Simulation summary

trigonal Nb3Co2Cu (space group P-3m1), [11-20] axis strained by +2%, remaining dimensions unchanged | MACE-MPA-0 (machine-learned potential) | wavenumber of the lowest-lying optical phonon at the Brillouin zone centre (negative if imaginary): 74.46 cm-1
rhombohedral Ti2CoAl3 (space group R-3m), at the lattice parameters of Ti2AgAl3 | DFT-PBEsol | wavenumber of the lowest-lying optical phonon at the Brillouin zone centre (negative if imaginary): 86.41 cm-1